Si4C (Imm2), Bi substituting for Si (site 2 of 5), 1 in 40 by HSE06 → energy of substitution 3.4 eV
triiron boride(010) surface (Pnma, orthorhombic), d_slab = 9.8 Å by r2SCAN (remark: doubtful) → E_vac − EF 3.6 eV
Cs₂TlTiCl₆ (R-3, rhombohedral), neutral missing Cl atom (V_Cl), 30 atoms/cell by r²SCAN+rVV10 → net magnetic moment of the simulation cell (spin only) 4 μ_B, highest spin moment of any atom 1.295 μ_B
ZnIn₂ (Fm-3m, cubic), neutral O in an interstitial position (Oᵢ), zinc-rich, 24 atoms/cell by PBEsol → E_form -1.4 eV
Rh₆Zn₅B(010) surface (Immm, orthorhombic), d_slab = 8.9 Å by HISS → calculated electronic band gap 0.0 eV
Cs₂InBr₅ (P4/mmm, tetragonal) by HSE06 → volume per atom 43 Å³ per atom
HfZr₄Ag(110) surface (P4/mmm, tetragonal), d_slab = 6.6 Å by r2SCAN → mean nearest-neighbour distance 3.000 Å, slab thickness d between the centres of the outermost atoms 4.443 Å, closest atom–atom distance 2.938 Å
cadmium sulfide(110) surface (P4₂/mnm, tetragonal), d_slab = 12.5 Å by r2SCAN (remark: doubtful) → E_vac − EF 4.9 eV; vs observed: CdS (P63mc): work function = 5.01 eV